DFT results

| compound | symmetry | system | functional | result |
|---|---|---|---|---|
| RbFeSe2 | C2/c | Cl substitutional on Se, site fraction 1/16 | HSE06 | length of lattice vector a 7.658 Å; b-axis length 12.32 Å; length of lattice vector c 5.843 Å; avg. dopant–NN distance (2 neighbors) 2.434 Å; relative change in volume per atom 0.320 % |
| Y4GeBiSe2 | P2/m | - | r²SCAN | length of lattice vector a 7.255 Å; b-axis length 4.208 Å; length of lattice vector c 7.351 Å |
| LuPdSn | P31m | - | r²SCAN | length of lattice vector a 7.465 Å; length of lattice vector c 3.883 Å |
| MgCd5ZnTe7 | R3m | - | HSE06 | length of lattice vector a 4.588 Å; length of lattice vector c 78.79 Å |
| ordered Hg0.5Cd0.5S0.5Te0.5 | R3m | As substitutional on S, site fraction 1/7 | r²SCAN | length of lattice vector a 4.398 Å; length of lattice vector c 21.94 Å; avg. dopant–NN distance (4 neighbors) 2.576 Å; relative change in volume per atom 0.209 % |
| Sc5Co2Au | Fmmm | Li substitutional on Au, site fraction 1/4 | r²SCAN | length of lattice vector a 9.923 Å; b-axis length 9.950 Å; length of lattice vector c 12.28 Å; avg. dopant–NN distance (10 neighbors) 3.056 Å; relative change in volume per atom 0.180 % |
| YCu4 | I4/mmm | - | r²SCAN | length of lattice vector a 5.817 Å; length of lattice vector c 4.508 Å; mass per unit volume 7.470 g/cm³; average nearest-neighbor distance 2.408 Å; minimum distance between any two atoms 2.295 Å |
| NbAgIn2 | P4/mmm | Cu substitutional on Ag, site fraction 1/8 | r²SCAN | length of lattice vector a 4.357 Å; length of lattice vector c 4.042 Å; avg. dopant–NN distance (12 neighbors) 2.975 Å; relative change in volume per atom -0.847 % |
| Hf2Zr2S7Te | Pm | Se substituting for S (site 3 of 7), 1 in 14 | r2SCAN+D3(BJ) | length of lattice vector a 6.400 Å; b-axis length 3.688 Å; length of lattice vector c 12.21 Å; avg. dopant–NN distance (3 neighbors) 2.671 Å; relative change in volume per atom 0.826 % |
| ordered Mg0.75Zn0.25O | P-43m | - | r²SCAN | length of lattice vector a 4.556 Å |
| Mg6LaCu2 | P4/mmm | - | r²SCAN | length of lattice vector a 4.316 Å; length of lattice vector c 10.51 Å |
| Al7P4As3 | C2 | Se substitutional on P (site 2 of 2), site fraction 1/8 | r²SCAN | length of lattice vector a 12.46 Å; b-axis length 5.560 Å; length of lattice vector c 8.788 Å; avg. dopant–NN distance (4 neighbors) 2.531 Å; relative change in volume per atom 0.437 % |